Simulation summary

Σ13(510) grain boundary in Mo with substitutional S at the loose site
functional: PET-MAD (a learned potential)
segregation energy per defect: -0.578 eV
boundary energy: 1.31 J/m²
excess volume: 0.980 Å

a Σ5(310) grain boundary in Mo with C in hole 1 and C for its tight atom
functional: LDA (VASP, on a learned potential's structure, mesh ang: 48)
segregation energy per defect: -1.78 eV
boundary energy: -1.90 J/m²

a Σ11(113) grain boundary in Ir with P for its roomy atom, in a 2-fold cell
functional: PET-MAD (a learned potential)
segregation energy per defect: -0.113 eV
boundary energy: 0.377 J/m²
excess volume: 0.720 Å

Σ3(111) iridium grain boundary modeled in a 2-fold supercell with an interstitial oxygen impurity at site 1
functional: PET-MAD (a learned potential)
segregation energy per defect: -0.535 eV
excess volume: 1.01 Å